DFT results

[PBEsol] SnCa₈GeP₂ [I4/mmm], at 1 GPa: average volume per atom = 28.2 Å³/atom
[PBEsol] Rb₄HCl₂Br [P2/m], +0.5% uniaxial strain along [100]: average volume per atom = 34.9 Å³/atom